Computed values

Task: estimate the LAK on r2SCAN geometries result for a Zn atom (neighbours O at 1.95, 1.99, 1.99 and 2.22 Å; nearest metal Ga at 3.03 Å; 2.03 Å from the defect) at an O vacancy (charge +1; the missing O was bonded to 1 In, 1 Ga and 2 Zn; nearest metals Ga at 1.9 Å, Zn at 2.0 Å, In at 2.5 Å, Zn at 2.6 Å and Zn at 3.3 Å) in amorphous InGaZnO4 (remark: not checked against measurements; a learned potential made the glass; it may ionize in a larger cell; the isotropic part lacks core polarization; this form is never the stable one in HSE06).
Answer: a_iso(⁶⁷Zn) 60.1 MHz, principal ⁶⁷Zn hyperfine coupling constant of smallest magnitude 55.6 MHz, principal value of A(⁶⁷Zn) with the second-largest magnitude 56.3 MHz and principal value of A(⁶⁷Zn) with the largest magnitude 68.4 MHz

Task: estimate the LAK on r2SCAN geometries result for a Zn atom (neighbours O at 1.93, 1.99, 2.00 and 2.24 Å; H at 1.70 Å; nearest metal Zn at 2.78 Å; 1.7 Å from the defect) at interstitial H (charge 0; as H on metal; nearest metals Zn at 1.7 Å, Zn at 1.7 Å, Zn at 2.6 Å, Zn at 3.3 Å and Ga at 3.4 Å) in amorphous indium gallium zinc oxide with an atomic ratio of In:Ga:Zn = 1:3:6 (remark: a learned potential made the glass; the structure isn't a minimum in HSE06; the isotropic part lacks core polarization; this form is never the stable one in HSE06).
Answer: a_iso(⁶⁷Zn) -52.4 MHz, principal ⁶⁷Zn hyperfine coupling constant of smallest magnitude -40.8 MHz, principal value of A(⁶⁷Zn) with the second-largest magnitude -47.0 MHz and principal value of A(⁶⁷Zn) with the largest magnitude -69.5 MHz

Q: What does LAK on r2SCAN geometries give for a Zn atom (neighbours O at 1.94, 1.96 and 1.97 Å; nearest metal Zn at 2.67 Å; 1.73 Å from the defect) at an O vacancy (charge +1; the missing O was bonded to 4 Zn; nearest metals Zn at 1.7 Å, Zn at 1.7 Å, Zn at 2.2 Å, Zn at 3.2 Å and Zn at 3.3 Å) in Ga-Zn-O in the amorphous phase (Ga:Zn at. ratio 1:2) (remark: not checked against measurements; a learned potential made the glass; the structure isn't a minimum in HSE06; the isotropic part lacks core polarization; this form is never the stable one in HSE06)?
A: The a_iso(⁶⁷Zn) is 238 MHz, the principal ⁶⁷Zn hyperfine coupling constant of smallest magnitude is 224 MHz, the principal value of A(⁶⁷Zn) with the second-largest magnitude is 228 MHz and the principal value of A(⁶⁷Zn) with the largest magnitude is 262 MHz.

Task: estimate the DFT (r2SCAN) result for a Zn atom (neighbours O at 1.88, 1.94 and 1.94 Å; nearest metal Ga at 2.80 Å; 2.35 Å from the defect) at an O vacancy holding one H (charge 0; as H on metal; the missing O was bonded to 1 Ga and 3 Zn; nearest metals Zn at 1.7 Å, Zn at 2.0 Å, Ga at 2.2 Å, Zn at 2.3 Å and Ga at 3.3 Å) in Ga-Zn-O in the amorphous phase (Ga:Zn at. ratio 1:1) (remark: not checked against measurements; a learned potential made the glass; the isotropic part lacks core polarization; this form is never the stable one in HSE06).
Answer: a_iso(⁶⁷Zn) 39.0 MHz, principal ⁶⁷Zn hyperfine coupling constant of smallest magnitude 30.0 MHz, principal value of A(⁶⁷Zn) with the second-largest magnitude 37.6 MHz and principal value of A(⁶⁷Zn) with the largest magnitude 49.2 MHz

Task: estimate the HSE06 on r2SCAN geometries result for a Zn atom (neighbours O at 1.90, 1.97 and 1.99 Å; nearest metal Zn at 2.90 Å; 1.99 Å from the defect) with the most spin in its sphere at an O vacancy (charge +1; the missing O was bonded to 4 Zn; nearest metals Zn at 2.0 Å, Zn at 2.0 Å, Zn at 2.1 Å, Zn at 2.2 Å and Zn at 2.8 Å) in Ga-Zn-O in the amorphous phase (Ga:Zn at. ratio 1:5) (remark: not checked against measurements; a learned potential made the glass; it may ionize in a larger cell; the isotropic part lacks core polarization; this form is never the stable one in HSE06).
Answer: a_iso(⁶⁷Zn) 150 MHz, principal ⁶⁷Zn hyperfine coupling constant of smallest magnitude 144 MHz, principal value of A(⁶⁷Zn) with the second-largest magnitude 145 MHz and principal value of A(⁶⁷Zn) with the largest magnitude 161 MHz